At the r2SCAN+rVV10 level, NaSn$_4$S$_8$ [F$\bar{4}$3m] shows an unscreened plasma frequency along a of 2.53 eV, an unscreened plasma frequency along b of 2.53 eV, a plasma frequency for light polarized along c of 2.53 eV and a maximum directional plasma frequency ω$_p$,max of 2.53 eV.
At the DFT (r2SCAN) level, the Ni$_3$Pd$_4$ (31$\bar{1}$) surface [C2/m] shows an E$_{surf}$ of 1.55 J/m².